r²SCAN gives Ag₆CuSe₄ (No. 121) an average atomic basin volume of silver from Bader analysis of 18.5 Å3, an average atomic basin volume of copper from Bader analysis of 12.2 Å3 and an average atomic basin volume of selenium from Bader analysis of 23.9 Å3.

r²SCAN predicts that stillwellite-type CaBPO₅ has an average atomic basin volume of calcium from Bader analysis of 12.0 Å3, an average atomic basin volume of boron from Bader analysis of 1.1 Å3, an average atomic basin volume of phosphorus from Bader analysis of 2.8 Å3 and an average atomic basin volume of oxygen from Bader analysis of 13.8 Å3.

r2SCAN+U predicts that DyCrTeO₆ (No. 163) has an average atomic basin volume of dysprosium from Bader analysis of 13.9 Å3, an average atomic basin volume of chromium from Bader analysis of 7.7 Å3, an average atomic basin volume of tellurium from Bader analysis of 8.4 Å3 and an average atomic basin volume of oxygen from Bader analysis of 13.4 Å3.

r2SCAN+rVV10 gives C15H14F2O3S (P-1) an average atomic basin volume of carbon from Bader analysis of 9.7 Å3, an average atomic basin volume of hydrogen from Bader analysis of 6.4 Å3, an average atomic basin volume of oxygen from Bader analysis of 16.5 Å3, an average atomic basin volume of sulfur from Bader analysis of 5.4 Å3 and an average atomic basin volume of fluorine from Bader analysis of 14.6 Å3.